Simulation summary

Crystal	Symmetry	Method	DOS(E<sub>F</sub>) (with SOC) [per eV per atom]	E<sub>coh</sub> with spin-orbit coupling [eV per atom]
TiVIr<sub>2</sub>	Amm2, No. 38	r2SCAN meta-GGA	0.47	6.29